DFT results

bare C54-TiSi2(001), surface Ti atom (bonded to 8 Si, and to Cl and Mo of the adsorbate; 0.1 Å above the adsorbate-free surface's top heavy atom) beside reacted MoO2Cl2 (split into ClMoO2 (on Si and Ti) and Cl (on Ti)), coverage 0.64 per nm² by r²SCAN ΔSCF on r²SCAN+rVV10 geometries (remark: its lab check passed, but had no case like this; the thin slab distorts; the surface is metastable, as it has a lower form; other products may be lower) → Ti 2p3/2 chemical shift referenced to the substrate's own Ti 2p3/2 line 0.64 eV, ΔBE_initial(Ti 2p3/2) vs. substrate peak 0.91 eV, Ti 2p3/2 final-state shift vs. the substrate line -0.27 eV
clean (100)-oriented TiN surface, surface Ti atom (bonded to 5 N, and to Cl of the adsorbate; 0.1 Å below the adsorbate-free surface's top heavy atom; one of 3 alike) beside intact adsorbed Si(nPr)Cl3, adsorption density 0.86 nm⁻² by RPBE ΔSCF on r²SCAN+rVV10 geometries (remark: its lab check passed, but had no case like this; at best metastable, as a reacted form is lower; a bond of the surface opens) → Ti 2p3/2 chemical shift referenced to the substrate's own Ti 2p3/2 line 0.06 eV